Computed values

We ran PBEsol on tetragonal Zr2MoAu in P4/mmm, No. 123 and found that its atomic volume is 18.6 Å3/atom. We ran optB88-vdW on Sn substituting for Bi in LaGaSbBi in P21 (1 in 8) (remark: doubtful: it includes the strain energy of another functional's geometry) and found that its substitution energy is 0.21 eV. We ran r2SCAN on In on the Sn site (InSn) (site 2 of 3) in tetragonal Pd5Sn7 in I4mm, No. 107 (1 in 21) and found that its average DOS within approximately ±0.4 eV of the Fermi level is 0.334 states/eV per atom. When Ta on the Hf site (TaHf) (site 1 of 2) in hexagonal HfZrTiN3 in P-6m2, No. 187 (1 in 8) is calculated with r²SCAN+SOC, the average DOS within approximately ±0.4 eV of the Fermi level is 0.293 states/eV per atom. When the neutral Te vacancy (VTe) in tetragonal TiTe in I4_1md, No. 109 (36-atom cell, Ti-rich) is calculated with r2SCAN, the energy of formation is 2.43 eV. When Ba on the K site (BaK) in rhombohedral KRhSe2 in R-3m, No. 166 (25% Ba) is calculated with r2SCAN, the unit-cell parameter a is 3.931 angstrom, the c lattice constant is 20.69 angstrom and the ⟨d⟩ from the doped site to its 6 NNs is 3.210 angstrom. We ran PBEsol on the (010) orthorhombic ScTi2N2 surface in Immm, No. 71 (10.3 Å film) and found that its surface energy is 1.91 J/m^2. When the (100) orthorhombic Cd4HgS4Te surface in Imm2, No. 44 (8.5 Å film) is calculated with HSE06, the IP is 5.74 eV.